| compound | space group | functional | V/N [A^3/atom] |
|---|---|---|---|
| WNb3S8 | No. 12 | r²SCAN+D3(BJ) | 19 |